Computed values

formula; symmetry; case; method; remark; result; expt.
Hf7Li8N12; C2/m; -; hybrid DFT (HSE06); -; theoretical band gap E_g 2.19 eV; -
Zn26PdO27; I4/mmm; -; r²SCANh; -; theoretical band gap E_g 1.43 eV; -
Ni7Pt4Te; Immm; -; DFT (r2SCAN); -; "crystal density 12.87 g/cm³; energy above the convex hull of competing phases 69 meV/atom; E_coh 4.87 eV per atom; D(E_F) 1.10 per eV per atom"; -
MoNaAs2; P-6m2; -; r²SCAN+rVV10; -; net spin moment 0.00 μB per atom; -
Ti8C2N5; P41212; -; DFT (r2SCAN); -; net spin moment 0.00 μB per atom; -
ThCu2Te3; Cmcm; -; r²SCAN+rVV10; -; E_form -0.72 eV per atom; -
Ca2BaCsSb2; P4/nmm; -; r²SCAN+rVV10; -; volume 39.7 A^3/atom; -
ScKSe2; R-3m; start: r²SCAN; GW (G0W0 from r²SCAN); -; theoretical band gap E_g 3.03 eV; -
Mn4N3; Cmmm; -; DFT (r2SCAN); -; volume 10.1 A^3/atom; -
iron(III) arsenate; P3121; -; hybrid DFT (HSE06); -; "theoretical smallest direct band-gap energy E_g,dir 4.51 eV; crystal density 3.46 g/cm³; energy above the convex hull of competing phases 5 meV/atom"; FeAsO4 (monoclinic, P21/c): density = 4.32 g/cm³ (single crystal, specific gravity)
Hf2CeO6(311) slab; Pbcn; -; DFT (r2SCAN); -; surface energy γ 1.22 J/m2; -
BiW2S4Cl3; P312; (2-1-12) surface; DFT (r2SCAN); -; surface energy γ 0.76 J/m2; -
Mg2Sr4Sb2S3; P-3m1; -; r²SCAN+rVV10; -; net spin moment 0.00 μB per atom; -
Ba3SbTe; P3m1; -; r²SCAN+rVV10; -; net spin moment 0.00 μB per atom; -
Al2Mg3Ge3P8; P-4; -; DFT (r2SCAN); -; net spin moment 0.00 μB per atom; -
Fe12CN2(20-21) slab; P312; -; DFT (r2SCAN); -; surface energy γ 2.07 J/m2; -
Sn2(AsO4)(PO4)(OH)2·2H2O; P1; -; G0W0 with the Bethe-Salpeter equation (from r²SCAN); -; "theoretical G0W0+BSE optical gap 5.95 eV; lowest direct exciton energy (G0W0+BSE) 5.97 eV; theoretical exciton binding energy included in the optical gap 0.83 eV"; -
TlZnO5As; Pnnm; -; DFT (r2SCAN); -; net spin moment 0.00 μB per atom; -
V2OF8; P-1; -; r²SCAN+U+rVV10; -; "shear modulus 15 GPa; Young's modulus (Y) 36 GPa"; -
HgMgAs4(010) slab; F222; -; DFT (r2SCAN); -; surface energy γ 0.45 J/m2; -
AcNaS2(0001) slab; R-3m; -; r²SCAN+rVV10; -; surface energy γ 0.49 J/m2; -
Cs2TaNiAs2; P-4m2; -; r²SCAN+rVV10; -; volume 33.5 A^3/atom; -
Ni3Sn2Ir4Te6; P-3m1; -; r²SCAN+rVV10; the magnetic order is undecided; net spin moment 0.00 μB per atom; -
TiAg2S3; Cmce; Cl-for-S substitution; the study of a defect (r²SCAN+rVV10, against HSE06's band edges); -; mid-gap defect formation energy in the most favourable chemical-potential limit 0.23 eV; -